Simulation summary

Formula & Space group & Functional & Result \\
\hline
monoclinic Ac$_3$MnGa$_2$O$_9$ & C2/m, No. 12 & r²SCAN+U & valence-band effective DOS at 300 K 1.7e+19 cm^-3; separation of the two highest valence bands in the VBM spin channel 1.76 eV; splitting between the highest spin-up and highest spin-down valence states 1.83 eV \\
triclinic RaLaCoIrO$_6$ & P1, No. 1 & r²SCAN+U & magnetic moment 0.00 Bohr magnetons per atom \\
K2Ni2TeO6 & C2/m & r²SCAN+U shifted to the HSE06 gap & direct optical absorption onset E$_{onset}$ at 1 μm⁻¹ 5.01 eV; computed offset of the absorption onset above the band gap 0.83 eV; direct optical absorption onset E$_{onset}$ at 10 μm⁻¹ 5.28 eV; direct absorption coefficient at 589 nm 0.00 per μm; limiting efficiency of a 0.5-micrometre-thick solar cell based on the direct absorption spectrum 0.0 % \\
rhombohedral HfZrMn$_4$ & R3m, No. 160 & r2SCAN meta-GGA & magnetic moment 0.73 Bohr magnetons per atom \\